- Al₃Co₆Y₂B [P6̄m2, no. 187]: PBEsol+SOC (remark: doubtful) net magnetization 0.1 μB per atom
- GdNaO₂ [R3̄m, no. 166]: DFT-HSE06 net magnetization 1.8 μB per atom
- NiCu2Mn2O6 [R3]: B1WC net magnetization 0.2 μB per atom
- Ni₃Co₃Fe [I4mm, no. 107]: DFT-PBEsol net magnetization 1.3 μB per atom
- Ni₂PtMn₃ [Cmmm, no. 65]: DFT-PBEsol (remark: not the ground state) net magnetization 2.1 μB per atom
- U4Te3O4 [I4/mmm]: PBEsol+SOC net magnetization 0.7 μB per atom
- VHfMo₂N₄ [R3m, no. 160]: DFT-r2SCAN net magnetization 0.1 μB per atom
- MnCo [Pm-3m], +1.5% uniaxial strain along [001]: DFT-r2SCAN net magnetization 2.0 μB per atom
- MnMgF₆ [P312, no. 149]: DFT-PBEsol net magnetization 0.4 μB per atom
- Ni₉Fe₂Si [P4/mmm, no. 123]: DFT-r2SCAN net magnetization 1.0 μB per atom
- NiCo₂Fe₂ [R3m, no. 160]: DFT-PBEsol net magnetization 1.7 μB per atom
- Zr8FeCoZn2 [I4/mmm]: DFT (LDA) net magnetization 0.1 μB per atom